First-principles data

Tl4CePu3O12 (space group C2/m) was studied in r2SCAN+U, where its atomic volume equals 16.1 Å³ per atom.